Within DFT-r2SCAN, a Zn atom (bonded to 4 O at 1.91 to 2.08 Å) (the lower in coupling of 2 such) in amorphous Ga-Zn mixed oxide with a molar Ga-to-Zn ratio of 1:5 (quenched structure 4, no defects) (remark: such values missed their lab check; a learned potential made the glass) is found to have a ⁶⁷Zn C_Q of 24.2 MHz and an EFG tensor asymmetry of 0.74.